DFT results

crystal & space group & system & theory & remark & result \\
\hline
amorphous form of Ga2O3 & - & O atom (bonded to 3 Ga; 2.61 Å from the defect) at an O vacancy holding one H (charge -1; as H on metal; the missing O was bonded to 3 Ga; nearest metals Ga at 1.7 Å, Ga at 1.8 Å, Ga at 2.5 Å, Ga at 3.0 Å and Ga at 3.7 Å) & HSE06 on r2SCAN geometries & such values missed their lab check; a learned potential made the glass; metals trap two of the electrons, and in HSE06 such forms are almost never as stable as charge +1; the sign means little, as η is near 1 & ¹⁷O quadrupolar coupling constant C_Q 3.04 MHz \\
BaF2(111) & - & reaction Ba* + 2 F* + SiI4(g) → Ba vacancy + BaFI(g) + SiFI3(g) at a top Ba atom (originally bonded to 7 F), surface unit cell of 1.48 nm² & HSE06-D3(BJ)//r2SCAN+rVV10 & r2SCAN+rVV10 missed its lab check on which materials etch & overall reaction energy per removed atom 4.96 eV \\
β-silicon nitride & - & C substituting for Si paired with an O interstitial defect, charge -1, spin 1/2, about C1 symmetry, nucleus: N with 3 Si at 1.74 Å, 2.77 Å from the atom with the most spin & HSE06 & this charge is never the stable one & ¹⁴N principal hyperfine coupling constant (smallest in magnitude) 1.37 MHz; ¹⁴N HFC principal value Aii (second largest in magnitude) 1.37 MHz; principal ¹⁴N hyperfine coupling constant of largest magnitude 10.6 MHz; core contribution to A_iso(¹⁴N) -2.88 MHz \\
clean (110) facet of W & - & reaction [C5H7O2]* + Mo(NtBu)2(NMe2)2 → NMe2* + [C5H7O2]Mo(NtBu)2(NMe2)* (Mo(NtBu)2(NMe2)2 = bis(tert-butylimido)bis(dimethylamido)molybdenum) at a full inhibitor layer of acetylacetone (enol) (bound by Hacac → C5H7O2* + ½ H2; 2.7 per nm²), less one molecule per cell,, in-plane cell area 1.48 nm², pressure of the gas 10 Pa & transition-state theory on rev-vdW-DF2//r2SCAN+rVV10 & not checked against measurements; from a constrained structure, not a true saddle; with estimated vibrations & log10 of the net turnover frequency in s⁻¹ at 150 °C, neglecting competing reactions -26.4; log10 of the net turnover frequency in s⁻¹ at 250 °C, neglecting competing reactions -22.7; log10 of the net turnover frequency in s⁻¹ at 350 °C, neglecting competing reactions -20.1 \\
borophosphosilicate glass with three B and two P to 14 Si (modelled as Si28B6P4O75) & - & reaction Si-O + H2O → Si-OH + H-O of one molecule with one Si-O bond, lowest found in a search over such bonds & rev-vdW-DF2 on r2SCAN+rVV10 geometries & barely checked against measurements; the glass is a bond-switching model; probably about 0.2 eV too low, to judge by coupled cluster on molecules; the molecule may have easier ways to react & transition state energy ETS (referenced to the free gas and pristine glass) 0.29 eV \\
wurtzite AlN with zirconium substituted on 6.25% of cation sites and a compensating cation-vacancy concentration of 2.08% of cation sites & - & (0001) thin film under -3% biaxial strain, one quasirandom Al44Zr3N48 supercell & LDA & the same calculation in r2SCAN+rVV10 missed its lab check & kt² 12.0 % \\
the gas-phase dissociative electron attachment e⁻ + Zn(O2CH)2 → Zn(O2CH) + O2CH⁻ & - & - & CCSD(T)//ωB97X-D3(BJ) & not checked against measurements & 0 K thermochemical threshold energy 1.24 eV \\
the gas-phase dissociative ionization e⁻ + Mg(O2CH)2 → Mg(O2CH) + O2CH⁺ (rearranged) + 2 e⁻ & - & - & r2SCAN-D4//ωB97X-D3(BJ) & not checked against measurements & 0 K thermochemical threshold energy 13.08 eV \\
amorphous In-Ga-Zn-O (In:Ga:Zn = 2:2:1) & - & O atom (bonded to 2 In and 1 Ga at 1.84 to 2.20 Å), defect-free, melt-quenched sample 3 & r2SCAN with semicore states & such values missed their lab check; a learned potential made the glass & ¹⁷O quadrupolar coupling constant C_Q 5.35 MHz \\
gaseous LaCp2Ph & - & - & PBE0-D3(BJ) & - & permanent electric dipole moment 2.72 D; orbital energy of the HOMO -6.18 eV; theoretical HOMO-LUMO energy gap 4.84 eV; zero-point vibrational energy (ZPVE) 671.2 kJ mol⁻¹; S°_298 546 J/(mol K); wavenumber of the strongest IR-active mode in the harmonic approximation 785 cm⁻¹ \\
one added water molecule (whole or as two hydroxyls) in amorphous Ga-Zn oxide (Ga:Zn = 5:1) & - & at a site beside a void where it rests at charge 0 as two hydroxyls, with O bonded to Ga at 1.97 Å, Ga at 2.08 Å, Ga at 2.11 Å, and O bonded to Ga at 1.86 Å, Ga at 2.15 Å, Fermi level at the conduction band minimum, against water vapour & HSE06 & a learned potential made the glass; not checked against measurements, and a related check on crystals missed; without dispersion; one site in one model & E^f (q = 0) -0.16 eV \\
perovskite SrHfO3 with 1 Nb for Hf and 1 N for O in 8 formula units & - & lowest arrangement found, stress-free, space group P1, pseudocubic axes a ≤ b ≤ c & PBEsol & not checked against measurements; the cell is polar, so this may be a frozen ferroelectric's response; includes local shifts around the defects & ionic contribution to the polarization based on formal charges 4.4 μC/cm² \\
CsCl-type nickel beryllide & - & - & r²SCAN & not checked against measurements; the lattice has imaginary phonons at 295 K in one or more functionals & contribution of closed hole sheets to the total Fermi surface area 34 %; closed electron pockets, proportion of FS area 66 % \\
Nb (niobium) & Im-3m & Co diffusion by exchange with a vacancy, substituting for Nb, as a complex with a vacant Nb site & RPBE on r2SCAN geometries & not checked against measurements & migration barrier in all three dimensions 1.39 eV; highest transition-state energy among the impurity hops, referenced to the ground-state impurity–vacancy complex 1.39 eV; impurity–vacancy binding energy (positive if attractive) 0.30 eV \\
isolated neutral Zn–Hf atom pair & - & lowest state found, a positive value means Hf is the positive end of the dipole & scalar-relativistic r2SCAN & - & dipole moment with the atoms 0.35 Å apart -1.31 D; dipole moment with the atoms 0.4 Å apart 2.47 D; dipole moment with the atoms 0.45 Å apart 1.79 D; dipole moment with the atoms 0.5 Å apart 1.50 D; dipole moment with the atoms 0.6 Å apart 3.60 D; dipole moment with the atoms 0.7 Å apart 4.46 D \\
amorphous InGaZnO4 quenched at 270 K/ps & - & In atom (neighbours O at 2.07, 2.11, 2.22 and 2.36 Å; nearest metal Zn at 2.91 Å; 1.77 Å from the defect) with the most spin in its sphere at an O vacancy (charge +1; the missing O was bonded to 1 In and 3 Zn; nearest metals In at 1.8 Å, Zn at 2.2 Å, Zn at 2.4 Å, Zn at 2.5 Å and Ga at 3.5 Å) & HSE06 on r2SCAN geometries & a learned potential made the glass; it may ionize in a larger cell; this form is never the stable one in HSE06 & local s spin magnetization inside the PAW sphere 0.128 electrons; p component of the local spin magnetization in the PAW sphere 0.066 electrons; d contribution to the atomic spin moment inside the PAW sphere 0.012 electrons \\
the first transition state in the aqueous cleavage of the Si-C bond of Si(OH)F2-CH3 (a cluster model of a low-k organosilicate) by HF2⁻ & - & 3 further explicit waters, etchant at 1 mol/L, associative path; at this point: Si-F forms & ωB97M-V/SMD//B3LYP-D4 & - & Si(central)–C(leaving) Wiberg index 0.80; IAO atomic charge at the Si centre 1.91 e; charge of the departing C atom in the intrinsic atomic orbital basis -0.94 e; bond order (Wiberg) of the nascent Si–F bond 0.21 \\
NEt3 adsorbed on bare Ru(0001) & - & molecularly adsorbed at 0.99 per nm² & r2SCAN+rVV10 & - & deformation energy of the surface 0.10 eV; adsorbate deformation energy 0.28 eV; interaction energy between the distorted adsorbate and distorted surface -1.92 eV; Ec^nl contribution to E_ads -0.78 eV \\
Hf substituting for Al at the 180° domain wall on (21-30) in wurtzite AlN & - & inversion domain boundary (IDB*) stepping via migration of its kinks, kink spacing 2½ cells, +4% biaxial strain normal to the polar axis, q = +1, 83 Å² of wall per defect & r2SCAN on r2SCAN+rVV10 geometries & not checked against measurements & clean-wall barrier for an equal wall area 0.678 eV \\
3C-silicon carbide & - & C self-interstitial, 3C phase, 0 charge state, spin-1 state, near-D2d geometry & HSE06 & - & integrated spin density summed over all C sites 1.67 electrons; integrated spin density summed over all Si sites 0.33 electrons \\
(111) face of silicon capped with chlorine atoms & - & reaction H2(g) + Cl* → H* + HCl(g) (exchange with a surface group; the two bonds swap partners) at a surface Si atom, surface cell area 1.15 nm² & transition-state theory on r2SCAN+rVV10 & not checked against measurements; a higher saddle may lie on the way & decadic logarithm of the rate per available site in 1/s, from the gas phase over the barrier, at 1 Torr and 400 °C -12.8; decadic logarithm of the rate per available site in 1/s, from the gas phase over the barrier, at 1 Torr and 600 °C -8.9; decadic logarithm of the rate per available site in 1/s, from the gas phase over the barrier, at 1 Torr and 800 °C -6.5; decadic logarithm of the rate per available site in 1/s, from the gas phase over the barrier, at 1 Torr and 1000 °C -4.8 \\
MgO & Fm-3m & C on O's site, charge +3, spin 1/2, about Cs symmetry, nucleus: Mg with 6 O at 1.99 to 2.15 Å and 1 C at 2.40 Å, 2.4 Å from the atom with the most spin & PBEsol on HSE06 geometries & this charge is never the stable one; the isotropic part lacks core polarization & ²⁵Mg Fermi contact term a_iso -1.93 MHz; anisotropic ²⁵Mg hyperfine coupling constant b (A∥ = a + 2b) -0.26 MHz \\
otherwise H-capped GaN(0001) (in-plane strain ε = −1.5%) & - & reaction NH2* + H* → NH3(g) (recombinative desorption) at two neighbouring top atoms (Ga-NH2 and Ga-H), three-quarters of the surface atoms H-terminated, A = 1.02 nm² per cell & transition-state theory on rev-vdW-DF2//r2SCAN+rVV10 & r2SCAN+rVV10 missed its lab check on barriers; the products lie above the transition state; the surface rearranged as it relaxed & log10 of the rate constant in s⁻¹ at 700 °C 6.2; log10 of the rate constant in s⁻¹ at 900 °C 7.5; log10 of the rate constant in s⁻¹ at 1100 °C 8.5 \\
gas-phase reaction Ti(tBu)(NMe2)3 → Ti(NMe2)3 + tBu & - & - & a collision-limit estimate on CCSD(T)//PBE0-D3(BJ) & not checked against measurements & log10 of an upper bound on the high-pressure rate constant in s⁻¹ at 200 °C -6.5; log10 of an upper bound on the high-pressure rate constant in s⁻¹ at 300 °C -1.8; log10 of an upper bound on the high-pressure rate constant in s⁻¹ at 400 °C 1.4 \\
isolated neutral Sb–Os atom pair & - & vs. Ecm, classical scattering on the repulsive part of V(r), lowest state found & scalar-relativistic CCSD(T) & not checked against measurements & σMT(E = 100 eV) 5.66 Å²; σMT(E = 300 eV) 3.72 Å² \\
O2 adsorbed on amorphous SiO2 with 2.1 OSiMe3 and 2.1 OH per nm² & - & coverage 0.69 per nm², intact & r2SCAN+rVV10 & not checked against measurements; one small patch, and a learned potential made the glass; the surface is metastable, as it has a lower form; at best metastable, as a reacted form is lower in r2SCAN+rVV10 & adsorption energy E_ads (negative = exothermic) -0.19 eV \\
gas-phase reaction Ir(acac)(chd) + H2 → IrH(chd) + Hacac & - & acac: acetylacetonato, chd: 1,3-cyclohexadiene & CCSD(T)//ωB97M-V & not checked against measurements; the saddle lies below the separated products; oxidative addition wasn't searched & ΔH‡ (298 K), one step, relative to separated reactants 118.6 kJ mol⁻¹ \\
vacancy-compensated Ga-doped Pca2₁ Hf0.5Zr0.5O2, Ga on 6.25% of cation sites and vacancies on 1.56% of O sites & - & (001) epitaxial film, biaxial strain of 0%, alloy modelled by one Hf15Zr15Ga2O63 SQS, spatially uniform switching by oxygen transit through the metal planes, via Pbcm & r2SCAN+rVV10 & - & saddle-point volume per cation site 32.65 Å³; theoretical energy gap (at the transition state) 3.79 eV \\
clean Cu(111) single-crystal surface & - & ordered monolayer of the amine C18H39N (R-NH2 → RNH2*, R = octadecyl), 3.64 × 10¹⁴ molecules/cm², 1 per cell & optB88-vdW on rev-vdW-DF2 geometries & not checked against measurements; noisy by about 0.05 eV & Φ_bare 5.08 eV \\
wurtzite GaN alloyed with Zn and Ta at 33.3% and 16.7% of the cation sites, respectively & - & fully relaxed, single Ga24Zn16Ta8N48 SQS & r2SCAN+rVV10 & - & cell volume normalized per cation site 23.94 Å³; axial ratio c/a 1.598; mean wurtzite u value 0.3814 \\
wurtzite AlN with In on 16.7% of the cation sites, with the dopants confined to every second basal plane & - & stress-free, Al40In8N48 cell & LDA & - & longitudinal acoustic velocity along c (open circuit) 9.52 km/s \\
reaction NiCp(NO)(g) + 1/2 Si2Cl6(g) + 9/2 H2(g) → NiSi(s) + CpH(g) + 3 HCl(g) + NH3(g) + H2O(g) & - & - & r2SCAN+rVV10//rev-vdW-DF2 & this method missed its lab check, putting depositions too far uphill & ΔE_rxn (electronic) -2.32 eV; reaction free energy ΔG(T = 200 °C, pi = 1 bar for each gas) -2.16 eV; reaction free energy ΔG(T = 300 °C, pi = 1 bar for each gas) -2.23 eV; reaction free energy ΔG(T = 400 °C, pi = 1 bar for each gas) -2.29 eV \\